DFT results

We ran PBEsol on the (11$\bar{2}$0) facet of ordered ZnSe$_{0.5}$S$_{0.5}$ (P3m1) (3.9 Å thick layer) and found that its E$_{vac}$ − E$_{CBM}$ is 3.19 eV.
We ran RPBE on the (100) facet of Si$_{3}$GeSn$_{2}$ (Imm2) (film thickness: 8.3 Å, termination: H) and found that its E$_{vac}$ − E$_{CBM}$ is 3.62 eV.
When the (11$\bar{2}$0) facet of Ga$_{2}$NAs (R3m) (7.3 Å thick layer) is calculated with PBE+D3, the E$_{vac}$ − E$_{CBM}$ is 4.40 eV.
We ran RPBE on the (001) facet of orthorhombic strontium zirconium oxide (Pnma) (5.8 Å thick layer) and found that its E$_{vac}$ − E$_{CBM}$ is 1.20 eV.